According to rev-vdW-DF2, a C atom occupying a P lattice site (C$_{\mathrm{P}}$) in monoclinic BeGePAs (space group Cc, no. 9) (sublattice concentration 1/8) (remark: doubtful: it includes the strain energy of another functional's geometry) has a substitution energy of 2.33 eV. According to DFT-HSE06, a (10$\bar{1}$0)-oriented surface of hexagonal Sc$_{6}$PdSi$_{2}$ (space group P$\bar{6}$2m, no. 189) (thickness t = 6.3 Å) has an E$_{vac}$ − E$_{F}$ of 2.89 eV. At the DFT-HSE06 level, a (100)-oriented surface of orthorhombic K$_{2}$PdS$_{2}$ (space group Immm, no. 71) (thickness t = 9.0 Å) (remark: doubtful: the run may have ended in a false, metastable or unconverged electronic or spin state) shows a calculated VBM–CBM gap of 0.00 eV. According to DFT-PBEsol, a (100)-oriented surface of tetragonal ordered PbSe$_{0.4}$Te$_{0.6}$ (space group I4/mmm, no. 139) (thickness t = 4.5 Å) has an electron affinity (EA) of 3.54 eV.